Computed values

Crystal & System & Method & Remark & d(Cu_ads–Al_surf), shortest [angstrom] & Shortest bond from adsorbate Cu to surface Cu [angstrom] & d(C_ads–Al_surf), shortest [angstrom] & d(O_ads–Al_surf), shortest [angstrom] & d$_{max}$(C-C) within the adsorbate [angstrom] & d$_{max}$(Cu-C) within the adsorbate [angstrom] \\
\hline
Cu(CF3C(O)CC(CF3)O)(cod) adsorbed on Al/Cu-terminated η2-CuAl(001) (axes b < c < a) & cod: 1,5-cyclooctadiene & rev-vdW-DF2 & some starts fell apart, so it may be short-lived & 2.45 & 2.50 & 2.08 & 1.81 & 1.55 & 2.19 \\